Calculated properties

Ba<sub>4</sub>CaNb<sub>3</sub>O<sub>12</sub> (space group Im-3m, No. 229), Zr substituting for Nb, 1 in every 6 substituted / r²SCAN / lattice constant a 8.362 Å / mean distance from the doped site to its 6 nearest neighbours 2.104 Å / change in volume per atom 1.115 %
Mg5Rh6Bi (space group Cmmm) / r²SCAN+SOC (remark: doubtful: it includes the strain energy of another functional's geometry) / formation energy -0.47 eV per atom
MgAl<sub>2</sub>GeN<sub>4</sub> (space group I-42m, No. 121) / r²SCAN-L (remark: doubtful) / hole mass (harmonic mean over directions) 0.760 m_e
Zr<sub>2</sub>NiSi<sub>3</sub> (space group Fmmm, No. 69), neutral Zr vacancy (next to 2 Ni and 10 Si), 24-atom supercell, elemental reference states / MS-PBEl (remark: doubtful: it includes the strain energy of another functional's geometry) / formation energy 3.87 eV
Ti<sub>2</sub>TaNbAl<sub>12</sub> (space group P4/mmm, No. 123), Hg substituting for Al (next to 8 Al and 4 Nb), dopant: Hg, 8.33% / PBEsol / density of states within about 0.4 eV of the Fermi level 0.427 states/eV per atom
Sr<sub>3</sub>NiAu(110) surface (space group C2/m, No. 12), film 12.0 angstroms in thickness / BEEF-vdW / density of states within about 0.2 eV of the Fermi level 0.857 states/eV per atom
Ba<sub>2</sub>V<sub>3</sub>O<sub>9</sub> (space group P2<sub>1</sub>, No. 4), Mo substituting for vanadium (site 2 of 3), 1 in every 6 substituted / r²SCAN / calculated widest gap near the Fermi level 1.708 eV / calculated gap between filled and empty levels 0.000 eV
Cd2SiGeP3As (space group P1) / PBEsol (remark: doubtful) / mean electronic relative permittivity 12.76 / long-wavelength refractive index (mean over directions) 3.571